First-principles data

At the DFT (r2SCAN) level, Bi1 O7 Y3 (No. 2) (300 K) shows a 50% quantile of the κL-weighted phonon frequency distribution for a 100 nm grain size of 63 1/cm and a 90% quantile of the κL-weighted phonon frequency distribution for a 100 nm grain size of 243 1/cm.

At the DFT (r2SCAN) level, Li2 P2 Th1 (No. 164) (600 K) shows a 50% quantile of the κL-weighted phonon frequency distribution for a 100 nm grain size of 70 1/cm and a 90% quantile of the κL-weighted phonon frequency distribution for a 100 nm grain size of 216 1/cm.

According to DFT (r2SCAN), Ni4B3 (Pnma) (at 600 K) has a 50% quantile of the κL-weighted phonon frequency distribution for a 100 nm grain size of 95 1/cm and a 90% quantile of the κL-weighted phonon frequency distribution for a 100 nm grain size of 218 1/cm.

At the r2SCAN+rVV10 level, CsNdTe2 (R-3m) (at 300 K) shows a 50% quantile of the κL-weighted phonon frequency distribution for a 100 nm grain size of 43 1/cm and a 90% quantile of the κL-weighted phonon frequency distribution for a 100 nm grain size of 104 1/cm.

According to r2SCAN+U, Mn1 O6 Sb1 Sr1 (No. 149) (600 K) has a 50% quantile of the κL-weighted phonon frequency distribution for a 100 nm grain size of 65 1/cm and a 90% quantile of the κL-weighted phonon frequency distribution for a 100 nm grain size of 165 1/cm.

At the DFT (r2SCAN) level, Na3BO3 (P21/c) (at 300 K) shows a 50% quantile of the κL-weighted phonon frequency distribution for a 100 nm grain size of 67 1/cm and a 90% quantile of the κL-weighted phonon frequency distribution for a 100 nm grain size of 219 1/cm.

According to r2SCAN+rVV10, Ba3YInS6 (R-3c) (at 600 K) has a 50% quantile of the κL-weighted phonon frequency distribution for a 100 nm grain size of 46 1/cm and a 90% quantile of the κL-weighted phonon frequency distribution for a 100 nm grain size of 165 1/cm.

At the r2SCAN+rVV10 level, olivine-type CaYbInS₄ (600 K) shows a 50% quantile of the κL-weighted phonon frequency distribution for a 100 nm grain size of 38 1/cm and a 90% quantile of the κL-weighted phonon frequency distribution for a 100 nm grain size of 130 1/cm.